{"compound": "RbKCuP", "space_group": "P21/m", "method": "DFT-PBEsol", "remark": "doubtful", "hole conductivity effective mass (directional harmonic mean) [m0]": 2.033}
{"compound": "Pb4GaTaO8", "space_group": "Cmmm, no. 65", "system": "at 2 GPa", "method": "DFT-PBEsol", "hole conductivity effective mass (directional harmonic mean) [m0]": 0.430}
{"compound": "C2H12Ga2N2", "space_group": "P21/c", "method": "r2SCAN+D4+SOC", "remark": "doubtful", "hole conductivity effective mass (directional harmonic mean) [m0]": 2.359}
{"compound": "ScGa3Al3N7", "space_group": "Cm, no. 8", "method": "DFT-PBEsol", "hole conductivity effective mass (directional harmonic mean) [m0]": 1.095}
{"compound": "C32H30O8S2", "space_group": "P-1, no. 2", "system": "at 1 GPa", "method": "DFT (LDA)", "hole conductivity effective mass (directional harmonic mean) [m0]": 5.016}
{"compound": "C8H4Cr2O8P2", "space_group": "Cmce", "method": "mBEEF", "remark": "doubtful", "hole conductivity effective mass (directional harmonic mean) [m0]": 5.827}
{"compound": "Ag2HgSiSeTe3", "space_group": "Cm", "method": "DFT (LDA)", "remark": "doubtful: the gap is so narrow that the bands may be inverted", "hole conductivity effective mass (directional harmonic mean) [m0]": 0.873}
{"compound": "Cd5Pb2S6Se", "space_group": "R3m, no. 160", "method": "DFT-PBEsol", "hole conductivity effective mass (directional harmonic mean) [m0]": 1.252}